Simulation summary

Th4Al3 (#220) by r2SCAN+rVV10 -> calculated band gap 0.00 eV
Sr2Hf3N5 (#11) by DFT (r2SCAN) -> formation energy -1.64 eV per atom
InAl3Sb4(210) surface (#215) by r2SCAN+rVV10 -> surface energy 0.83 J/m²
Mn4Ni5Al3(11-20) surface (#156) by DFT (r2SCAN) -> surface energy 1.80 J/m²